ordered Ti2Si0.5Sn0.5 (space group C2/m)
functional: r2SCAN-L
density of states within about 0.2 eV of the Fermi level: 0.799 states/eV per atom

dipotassium ditelluride (KTe) (space group Pbam), biaxially strained by -2.4% in the (001) plane, cell otherwise fixed
functional: SOGGA11
remark: doubtful
mean electronic relative permittivity: 8.060
long-wavelength refractive index (mean over directions): 2.839

In3AlAsSb3 (space group Amm2)
functional: HSE
lowest optical phonon at the zone centre (negative if imaginary): 38.11 cm⁻¹

Cd3SnS3Te (space group R3m)
functional: HSE
lowest optical phonon at the zone centre (negative if imaginary): 50.72 cm⁻¹

potassium bismuth sulfide (KBiS2) (space group R3m), external pressure of 3 GPa
functional: r²SCAN
lattice constant a: 4.020 Å
lattice constant c: 22.14 Å
density: 5.021 g/cm³
mean distance to the nearest neighbour: 2.887 Å
mean distance from the S site to its 6 nearest neighbours: 2.971 Å

BPTa2 (space group P6_3/mmc)
functional: revTPSS
volume: 14 Å³/atom

GeS5SeSn2 (space group P3m1), using the Sn2PtS5Se cell parameters
functional: rVV10
calculated band gap: 0.2 eV

Rh2Co3Ni (space group C2/m), -1% uniaxial strain along [001]
functional: DFT-LDA
density of states within about 0.2 eV of the Fermi level: 1.490 states/eV per atom
spin polarisation near the Fermi level: -15.03 %
largest spin moment on one atom: 1.709 μB

Zr2Au (space group C2/m)
functional: r²SCAN
calculated band gap: 0.0 eV

MoTa3Nb2C3 (space group P3m1)
functional: r²SCAN
volume: 14 Å³/atom

ordered NaLaSe0.5S1.5 (space group Cm)
functional: GGA-PBEsol
longitudinal speed of sound in a polycrystal: 4.174 km/s
transverse speed of sound in a polycrystal: 2.400 km/s
elastic Debye temperature: 269.6 K

S3SiTl (space group P-31m), (0001) in-plane biaxial strain of +1%
functional: rVV10
volume: 24 Å³/atom

Al3As2Sb (space group P3m1)
functional: GGA-PBEsol
transverse speed of sound in a polycrystal: 2.931 km/s
elastic Debye temperature: 332.6 K

ordered InAs0.4Sb0.6 (space group R3m), (11-20) in-plane biaxial strain of +1.5%
functional: PET-OMAD-S (machine-learned potential)
energy relative to the unstrained cell: 3.801 meV/atom
mean in-plane stress, positive in tension: 1.242 GPa

Ta2V2WFe (space group P4mm)
functional: r2SCAN+rVV10
remark: doubtful
magnetic moment: 0.0 μB/atom

BiO3Sb (space group Pna2_1), +3% uniaxial deformation along [100]
functional: r²SCAN
lowest optical phonon at the zone centre (negative if imaginary): 34.64 cm⁻¹
mean electronic relative permittivity: 4.943
long-wavelength refractive index (mean over directions): 2.223

GaAl5P6 (space group P-4m2), at 1 GPa
functional: r²SCAN
lattice constant a: 3.855 Å
lattice constant c: 16.33 Å
density: 2.671 g/cm³
mean distance to the nearest neighbour: 2.359 Å
shortest distance from Al to its first shell of neighbours: 2.357 Å
longest distance from Al to its first shell of neighbours: 2.361 Å

ordered Cs0.5Rb0.5AsF4 (space group C2)
functional: GGA-PBEsol
bulk modulus: 15 GPa

molybdenum diboride (MoB2) (space group P6_3/mmc), using the CrB2 cell parameters
functional: DFT-LDA
calculated band gap: 0.0 eV
experimental value: unstrained MoB2 (hexagonal, P6/mmm): band gap = 0 eV (metallic, no gap)

CdKLiS2 (space group P3m1)
functional: HSEsol
calculated smallest direct gap: 2.567 eV

osmium tetroxide (OsO4) (space group I-42m)
functional: DFT-LDA
remark: without LO-TO splitting
highest zone-center phonon: 1013 cm-1

Au2CdGeS2Se2 (space group P1)
functional: r²SCAN
calculated smallest direct gap: 1.830 eV

Nb2Pd (space group P4/nmm), at 2 GPa
functional: HSE12s
density of states within about 0.2 eV of the Fermi level: 0.678 states/eV per atom

C3SSe2Y6 (space group C2/m), external pressure of 3 GPa
functional: HSE
calculated band gap: 0.3 eV